First-principles data

At the HSE06 level, Au2InBi (P4/mmm) (-1.5% uniaxial strain along [100]) shows a calculated bandgap of 0.00 eV.

At the PBEsol level, PdPbI$_6$ (R$\bar{3}$m, No. 166) ((0001) plane strained biaxially by -0.75%) (remark: doubtful: the average over energy may be far from the value at the Fermi level itself, and can even change the other way) shows a mean density of states in a window of roughly ±0.2 eV centred on E$_F$ of 0.421 states/eV per atom.

According to PBEsol, NbMoAuAl$_5$ (Pmm2, No. 25) has a mean density of states in a window of roughly ±0.2 eV centred on E$_F$ of 0.341 states/eV per atom, a G$_{Hill}$ of 91.69 GPa, a polycrystalline Young's modulus (Hill) of 228.2 GPa, a Poisson's ratio (Voigt–Reuss–Hill average) of 0.244, a speed of sound (longitudinal, polycrystalline) of 6.223 km s⁻¹ and an aggregate shear-wave velocity V$_S$ of 3.620 km s⁻¹.

At the HSE06 level, Nb$_3$MoC$_4$ (R$\bar{3}$m, No. 166) shows a cell volume per atom of 10.8 Å3/atom.

At the PBEsol+D3(BJ) level, SiCl$_4$ (I$\bar{4}$3m, No. 217) (at 1 GPa) shows a CBM effective mass of 0.83 mₑ.

According to MS0, Fe$_9$Ge (C2/m, No. 12) (uniaxial [001] strain of +2.4%) has a net spin moment of 2.12 Bohr magnetons per atom.

According to rVV10, C$_6$H$_5$I$_2$N (P2$_1$2$_1$2$_1$, No. 19) (under biaxial strain of +2% in the (010) plane, other dimensions fixed) has a CBM effective mass of 1.68 mₑ.

According to PBEsol, Fe$_2$CdSi (P4/mmm, No. 123) has a bulk elastic modulus of 157 GPa.